We ran r2SCAN+rVV10 on a Mg atom (in C5H5Mg; bonded to 2 C, and to 3 N of the surface) of the adsorbed product of the step N-H* + MgCp2 → N-Mg(C5H5)* + CpH on (0001) surface of β-Si3N4 with NH2 and NH coverages of 6.0 and 6.0 nm⁻² (0.67 nm⁻² coverage) (remark: the product may have lower forms) and found that its smallest bond length d(Mg–C) is 2.33 Å, its longest Mg–C bond length is 2.38 Å, its minimum Mg–N bond distance to the substrate is 2.00 Å, its length of the longest bond from magnesium to surface nitrogen is 2.28 Å and its vertical distance above the highest heavy atom of the adsorbate-free surface is 0.1 Å.